Within r2SCAN+rVV10, a triclinic Al2 Hg3 Li2 Mg2 S9(1-10) slab (P1) is found to have a specific surface energy of 0.67 J/m2. The (100) surface of orthorhombic CuReO4 (copper(I) perrhenate) (Pnma) was studied in r2SCAN+U+rVV10, where its specific surface energy equals 0.48 J/m2. a cubic Ir3 Ni1 Zn4(211) slab (Im-3m) was studied in r2SCAN meta-GGA, where its specific surface energy equals 2.15 J/m2. a trigonal Fe1 Rh3 Zn2(10-12) slab (P-3m1) was studied in r2SCAN meta-GGA, where its specific surface energy equals 2.01 J/m2. The (107) surface of TiHg2 (I4/mmm) was studied in r2SCAN meta-GGA, where its specific surface energy equals 0.92 J/m2. Within r2SCAN meta-GGA, a hexagonal Co3 Sc2 Si1(10-12) slab (P6_3/mmc) is found to have a specific surface energy of 1.93 J/m2. Within r2SCAN meta-GGA, an orthorhombic Al10 Ca4 Ir1 La6 Pd39(102) slab (Pmm2) is found to have a specific surface energy of 1.45 J/m2. The (101) surface of Ag3SbSe4 (I-42m) was studied in r2SCAN+rVV10 (remark: perhaps lowered by a distortion), where its specific surface energy equals 0.30 J/m2.